Simulation summary

With DFT (r2SCAN), we obtain for LiTl2InF6 (space group Fm-3m) an E_form of -2.56 eV/atom.

With DFT (r2SCAN), we obtain for Ca2AuGe2Si (space group Fmmm) an E_form of -0.67 eV/atom.

Calculations on RuMnNb6 (space group No. 139) with DFT (r2SCAN) yield an E_form of -0.09 eV/atom.

With DFT (r2SCAN), we obtain for SnNb14Sb (space group No. 65) an E_form of -0.09 eV/atom.

With DFT (r2SCAN), we obtain for LaMgON (space group Pca21) an E_form of -2.17 eV/atom.

With r2SCAN+U, we obtain for TlFePuO6 (space group C2/c) an E_form of -1.76 eV/atom.

With r2SCAN+U+rVV10, we obtain for NpCuAgCl6 (space group No. 163) an E_form of -1.46 eV/atom.

Calculations on AuPdY2 (space group No. 123) with DFT (r2SCAN) yield an E_form of -0.89 eV/atom.

Calculations on CrMnRb2S4 (space group No. 70) with r2SCAN+rVV10 yield an E_form of -1.18 eV/atom.

With r2SCAN+rVV10, we obtain for CsRbAgP (space group P21/m) an E_form of -0.42 eV/atom.

With DFT (r2SCAN), we obtain for CuAu6In2 (space group P42/mnm) an E_form of -0.12 eV/atom.

With DFT (r2SCAN), we obtain for Rh5HfSc2Si2 (space group No. 127) an E_form of -1.07 eV/atom.

With DFT (r2SCAN), we obtain for La5Ru3Ga2 (space group I213) an E_form of -0.53 eV/atom.

Calculations on ZnAu2SrGe (space group No. 44) with DFT (r2SCAN) yield an E_form of -0.52 eV/atom.

Calculations on MnAsO4 (space group Pnma) with r2SCAN+U yield an E_form of -1.66 eV/atom.

Calculations on PuCuAg2O6 (space group No. 12) with DFT (r2SCAN) yield an E_form of -1.24 eV/atom.